Simulation summary

The (130) surface plane of orthorhombic ZnSr2P2 [Cmc21] was studied in r2SCAN+rVV10, where its ionization energy equals 3.23 eV.

The (110) surface of Al2MoO6 [P42/mnm] was studied in r²SCAN, where its ionization energy equals 7.48 eV.